{"formula": "hexagonal Mg3Y3Au2Ga", "sg": "P-62m", "case": "Au_Y^0, 27-atom host supercell", "xc": "mBEEF", "density of states within about 0.4 eV of the Fermi level [states/eV per atom]": 0.594}
{"formula": "cubic CaZnSn", "sg": "F-43m", "case": "(110) surface, 9.3 Å thick", "xc": "optB88-vdW", "work function [eV]": 3.78}
{"formula": "2H-TaSe2", "sg": "P63/mmc", "case": "Sr substituting for Ta, 1 in 8", "xc": "optB88-vdW", "remark": "doubtful: the cells may differ in a second way, such as a distortion that only some of them made, so their differences needn't come from the stated change", "density of states within about 0.4 eV of the Fermi level [states/eV per atom]": 0.624}
{"formula": "tetragonal IrPtNi3Al5", "sg": "P4mm", "case": "(110) surface, 8.2 Å thick", "xc": "DFT (r2SCAN)", "surface energy [J/m2]": 1.70}
{"formula": "TiAuAl", "sg": "F-43m", "case": "Pb substituting for Al, 1 in 8", "xc": "BLYP", "remark": "doubtful: it includes the strain energy of another functional's geometry", "substitution energy [eV]": 2.05}
{"formula": "tetragonal CrIr8", "sg": "I4/mmm", "case": "Zn_Ir (next to 1 Cr and 11 Ir), substitution level 1/24", "xc": "hybrid DFT (HSE06)", "remark": "doubtful: it includes the strain energy of another functional's geometry", "substitution energy [eV]": 0.34}
{"formula": "tetragonal OsO2Cl2", "sg": "I4/mmm", "xc": "rMS-RPBEl", "magnetic moment [μB/atom]": 0.13}
{"formula": "rhombohedral InAl6Sb7", "sg": "R3m", "xc": "MS-B86bl", "calculated widest gap near the Fermi level [eV]": 1.017, "calculated gap between filled and empty levels [eV]": 1.017}
{"formula": "orthorhombic Lu2ZrO5", "sg": "Cmcm", "case": "(010) surface, 10.9 Å thick", "xc": "rev-vdW-DF2", "remark": "doubtful: it includes the strain energy of another functional's geometry", "surface energy [J/m2]": 1.34}
{"formula": "tetragonal ZrTi4Co", "sg": "P4/mmm", "xc": "EAM (force field)", "volume [Å³/atom]": 17.4}
{"formula": "orthorhombic ordered RbI1.75Cl0.25", "sg": "Amm2", "xc": "r2SCAN-L", "remark": "doubtful: it includes the strain energy of another functional's geometry", "energy of mixing from RbCl2 and RbI2 in the I4/mmm structure [meV/atom]": 17.67}
{"formula": "CuF3", "case": "neutral Cu vacancy in a sheet, 32-atom cell", "xc": "DFT (r2SCAN)", "ionization potential [eV]": 10.25}
{"formula": "monoclinic CoAsO4", "sg": "C2/m", "case": "atomically thin sheet, 2 layers thick", "xc": "r2SCAN+D3(BJ)", "calculated band gap [eV]": 2.01}
{"formula": "monoclinic InGaSe3", "sg": "P2_1/m", "xc": "rVV10", "bulk modulus [GPa]": 27}
{"formula": "monoclinic RuBiSb", "sg": "P2_1/c", "case": "(010) surface, 6.8 Å thick", "xc": "HSE12s", "calculated band gap [eV]": 0.24}
{"formula": "Sb2Se2Te", "sg": "R3m", "case": "Ni substituting for Sb (next to 3 Se and 3 Te), 1 in 14", "xc": "r2SCAN+rVV10", "remark": "doubtful: the moment doesn't fit the electron count, so bands are partly filled on this k-mesh", "net spin moment of the cell [μB]": 1.25, "largest spin moment on one atom [μB]": 1.204}
{"formula": "tetragonal CaCu2P2", "sg": "I4/mmm", "case": "As_P, substitution level 1/18", "xc": "PET-MAD-S 1.6 (machine-learned potential)", "substitution energy [eV]": 0.26}
{"formula": "rhombohedral MnCr2GeSe6", "sg": "R3", "case": "Cr_i^0, 30-atom host supercell", "xc": "hybrid DFT (HSE06)", "net spin moment of the cell [μB]": 34.22, "largest spin moment on one atom [μB]": 4.452}
{"formula": "trigonal Cu2Al3", "sg": "P-3m1", "case": "Fe_Al (11-fold site), substitution level 1/18", "xc": "DFT (r2SCAN)", "lattice constant a [Å]": 4.111, "lattice constant c [Å]": 4.931, "mean distance from the doped site to its 11 nearest neighbours [Å]": 2.656, "change in volume per atom [%]": -0.661}
{"formula": "K2IrBr6", "sg": "C2/m", "case": "neutral Br-on-Ir antisite, 36-atom cell", "xc": "hybrid DFT (HSE06)", "largest spin moment on one atom [μB]": 0.624}
{"formula": "rhombohedral LaAuCu2", "sg": "R3m", "case": "(11-20) surface, 8.6 Å thick", "xc": "r2SCAN+rVV10", "remark": "doubtful: it includes the strain energy of another functional's geometry", "surface energy [J/m2]": 1.33}
{"formula": "orthorhombic CoPtNi4", "sg": "Cmmm", "xc": "DFT (PBEsol)", "longitudinal speed of sound in a polycrystal [km/s]": 5.689, "transverse speed of sound in a polycrystal [km/s]": 3.084, "elastic Debye temperature [K]": 457.0}
{"formula": "CsHgTlCl6", "sg": "P312", "case": "(11-20) surface, 3.4 Å film", "xc": "DFT (PBEsol)", "surface energy [J/m2]": 0.08}
{"formula": "cubic Sr2OsH6", "sg": "Fm-3m", "case": "(110) surface, 10.7 Å thick", "xc": "AM05", "electron affinity [eV]": 1.25}